First-principles data

Formula; Symmetry; System; Method; Remark; Result
Pb2HfTiO6; Imm2; -; DFT-r2SCAN; -; formation enthalpy -2.71 eV/atom
WSiC2; Cm; -0.8% biaxial strain parallel to (001); DFT-r2SCAN; -; "a 14.23 angstrom; unit cell dimension b 3.086 angstrom; c-axis lattice parameter 6.431 angstrom; mass density 8.525 g/cc; nearest-neighbor distance averaged over all atoms 1.902 angstrom; shortest center-to-vertex distance in the Si coordination polyhedron 1.835 angstrom"
MnRuCo2Si2; P-3m1; -; DFT (LDA); -; magnetization M 0.81 Bohr magnetons per atom
ordered Sn0.5Ge0.5O2; Cmmm; uniaxial [010] strain of +2.4%; rigid-ion Morse (force field); without LO-TO splitting; ω_max(Γ) 894 1/cm
Au3Ag2Sn; C2/m; -1.5% biaxial strain in the (001) plane; PET-MAD-S 1.6 (machine-learned potential); -; volume 18.5 Å³/atom
H2CdTiO4; Pm; -; mBJ; -; conduction-band effective mass 2.98 m_e
BaWSb2; I4/mmm; at the lattice parameters of BaCrSb2; DFT-PBEsol; -; calculated band gap 0.00 eV
HfPtSe2Te2; P2/m; -; r2SCAN+rVV10; -; calculated band gap 0.00 eV
indium(I) chloride; -; 2D slab, at the lattice parameters of InBr; DFT-PBE; -; conduction-band effective mass 0.37 m_e
ordered Mg0.5Cd0.5Te; R3m; -; DFT (LDA); -; calculated smallest direct gap 1.246 eV
ordered Mg0.2Zn0.8O; R-3m; -; DFT-PBE; -; "a 3.057 angstrom; c-axis lattice parameter 37.38 angstrom; mass density 6.026 g/cc; nearest-neighbor distance averaged over all atoms 2.154 angstrom"
NbReSTe3; P3m1; -; rev-vdW-DF2; -; calculated band gap 0.00 eV